HSE06 run on monoclinic HfO2 (P21/c), H on O's site, threefold O site, charge -1, H relaxed off the site (remark: rough, as an atom is too loosely held to be harmonic) finished: H–Hf bond-stretching force constant (closest Hf atom among the neighbours of H and of its original site) = 3.1 eV/Å², k_stretch(H–Hf) for the 2nd nearest Hf neighbouring H or its starting site = 0.7 eV/Å², k_stretch(H–Hf) for the 3rd closest Hf to H among those adjacent to it or to its initial site = 0.5 eV/Å², H–O bond-stretching force constant (closest O atom among the neighbours of H and of its original site) = 1.7 eV/Å², k_stretch(H–O) for the 2nd nearest O neighbouring H or its starting site = 1.2 eV/Å², k_stretch(H–O) for the 3rd closest O to H among those adjacent to it or to its initial site = 1.4 eV/Å²